Compound  Symmetry  Theory  Result
CaRhSn2  Cmcm, No. 63  r²SCAN  states at Fermi level with spin-orbit coupling 0.36 per eV per atom
FeIr2  C2/m, No. 12  r²SCAN  states at Fermi level with spin-orbit coupling 0.73 per eV per atom; cohesive energy with spin-orbit coupling 5.89 eV/atom
Zr3Rh9Sn3Si2  P-62m, No. 189  r²SCAN  states at Fermi level with spin-orbit coupling 0.41 per eV per atom
ordered Hf0.5Ti0.5Pd2  C2/m, No. 12  r²SCAN  states at Fermi level with spin-orbit coupling 0.50 per eV per atom
Pd2Au4Bi3  C2/m, No. 12  r²SCAN  states at Fermi level with spin-orbit coupling 0.36 per eV per atom
Ba2AgAu2  Immm, No. 71  r²SCAN  states at Fermi level with spin-orbit coupling 0.60 per eV per atom
TaNbMnRu  P4mm, No. 99  r²SCAN  states at Fermi level with spin-orbit coupling 0.44 per eV per atom; cohesive energy with spin-orbit coupling 6.00 eV/atom
TaNb6Sb  Pm-3, No. 200  r²SCAN  states at Fermi level with spin-orbit coupling 0.44 per eV per atom
HfCu2Zn2  Pmmn  r²SCAN  states at Fermi level with spin-orbit coupling 0.40 per eV per atom; cohesive energy with spin-orbit coupling 3.49 eV/atom
CeCoOs  Imma, No. 74  r²SCAN  states at Fermi level with spin-orbit coupling 1.05 per eV per atom
Y6Ni2Pt  Immm, No. 71  r²SCAN  states at Fermi level with spin-orbit coupling 0.75 per eV per atom; cohesive energy with spin-orbit coupling 4.78 eV/atom
Ni4Rh4Pt  I4/mmm, No. 139  r²SCAN  states at Fermi level with spin-orbit coupling 0.84 per eV per atom; cohesive energy with spin-orbit coupling 4.94 eV/atom